{"formula": "CaAl₅", "sg": "P6/mmm", "case": "(213̄2) surface", "xc": "r2SCAN+rVV10", "work function Φ [eV]": 4.00}
{"formula": "Hf₂CS MAX phase", "case": "(101̄0) surface", "xc": "r2SCAN+rVV10", "work function Φ [eV]": 3.37}
{"formula": "Sc₃Co₄P₄", "sg": "Immm", "case": "(011) surface", "xc": "r²SCAN", "work function Φ [eV]": 3.42}
{"formula": "A15 V₃Co", "case": "(111) surface, spin polarization neglected", "xc": "r²SCAN", "work function Φ [eV]": 3.89}